First-principles data

Cs3KH3Br (Pmmm, no. 47) by PBEsol -> formation energy -0.57 eV/atom
Cu2TlAlS3Se (P1, no. 1) by vdW-DF-cx -> volume 21.4 Å³/atom
Ba4SeS2Te (Pmmm, no. 47) by PBEsol -> formation energy -2.00 eV/atom
ZrMo3C4 (I4/mmm, no. 139), on the lattice of ZrTa3C4 by HSE06 -> density of states within about 0.2 eV of the Fermi level 0.479 states/eV per atom